DFT results

Calculations on BeAlVO4 in C2/m, No. 12 with DFT (PBE) yield a net spin moment of 0.00 μB/atom.

With HSE06 hybrid DFT, we obtain for thallium monotelluride in I4/mcm, No. 140 a calculated direct band gap of 0.78 eV.

Calculations on Ni2Mo3O8 in P63mc, No. 186 (compare: mixture) with PBEsol against the same mixture yield a ΔE vs. competing-phase mixture (PBEsol) of -25 meV/atom.

Calculations on Ba2HfZrO6 in Fm-3m with DFT (PBE) yield a D_calc of 7.09 g/cm3, a decomposition energy (negative if stable) of 0 meV/atom and a cohesive energy per atom of 6.82 eV atom⁻¹.

In the lab, MnO (manganosite, Fm-3m) shows a density of 5.4 g/cm³. Calculations on manganese monoxide in Pbca, No. 61 with PBE+U yield a D_calc of 4.03 g/cm3.

Calculations on Sr3Os2Tc2O12 in C2, No. 5 (pair: Os Tc) with a learned potential, in random cells that it relaxed and DFT didn't yield an E_ord (MLIP) of 3 meV/atom.

Calculations on Rb2NiVF6 in Fm-3m, No. 225 with r2SCAN+U yield a maximum local moment m_max of 2.31 μB, a magnetic polarization J of 0.41 T and an energy change from FM to the most stable non-FM ordering of 6 meV per magnetic atom.

Calculations on SbAsF8 in P21/m, No. 11 with r2SCAN+rVV10 yield a D_calc of 3.91 g/cm3, a decomposition energy (negative if stable) of 0 meV/atom and a cohesive energy per atom of 3.69 eV atom⁻¹.

With r2SCAN meta-GGA, we obtain for Lu2AgNbO6 in Pnnm, No. 58 a net spin moment of 0.00 μB/atom.

Calculations on Eu2IBrF2 in P4mm, No. 99 with BEEF-vdW yield a mean atomic volume of 27.1 A^3/atom.

Calculations on NaLiGaSb in F-43m with HSE06 hybrid DFT yield a net spin moment of 0.00 μB/atom.

With r2SCAN meta-GGA, we obtain for Zr5Cd in P-62m, No. 189 a net spin moment of 0.00 μB/atom.

Calculations on OsO2 in Pnma with r2SCAN meta-GGA yield a net spin moment of 0.00 μB/atom.

With r2SCAN meta-GGA, we obtain for LiIrSn4 in I4/mcm, No. 140 a calculated E_gap of 0.00 eV.

Calculations on Be3ZrN3 in P-6m2 with r2SCAN meta-GGA yield a D_calc of 4.52 g/cm3, a decomposition energy (negative if stable) of 156 meV/atom and a cohesive energy per atom of 5.76 eV atom⁻¹.

Calculations on RbLaF4 in P4/mmm, No. 123 with r2SCANh yield a calculated E_gap of 8.19 eV.

In the lab, Pd2CuSn (cabriite, Pmmm) shows a density of 11.1 g/cm³. With r2SCAN meta-GGA, we obtain for Pd2CuSn in Pmmn, No. 59 a D_calc of 10.69 g/cm3, a decomposition energy (negative if stable) of 10 meV/atom, a cohesive energy per atom of 4.22 eV atom⁻¹ and a N(E_F) of 0.40 per eV per atom.

Experiment gives CrSi2 (P6422) a density of 4910 kg/m³ (C40). With DFT (PBE), we obtain for hexagonal chromium disilicide a D_calc of 5.04 g/cm3, a decomposition energy (negative if stable) of 13 meV/atom and a cohesive energy per atom of 4.77 eV atom⁻¹.

Calculations on ordered Fe2Te0.5Se2.5 in P1, No. 1 with r2SCAN meta-GGA yield a maximum local moment m_max of 3.40 μB and a magnetic polarization J of 0.00 T.

Calculations on ScMgSi in I4/mmm, No. 139 with r2SCAN meta-GGA yield a mean atomic volume of 19.2 A^3/atom.

In the lab, TiNi3 (P63/mmc) shows a formation enthalpy of -140.3 kJ/mol, or -0.3635 eV/atom. With r2SCAN meta-GGA, we obtain for L12 TiNi3 (spin-restricted) a formation energy from the elements of -0.45 eV atom⁻¹.

Calculations on TlBa2SbO6 in C2/m, No. 12 with r2SCAN meta-GGA yield a formation energy from the elements of -2.11 eV atom⁻¹.

With r2SCAN+U, we obtain for Na3CuFe2O6 in R-3m a mean atomic volume of 10.5 A^3/atom.

With HSE06 hybrid DFT, we obtain for MgPdBr6 in Fdd2, No. 43 a calculated E_gap of 1.78 eV.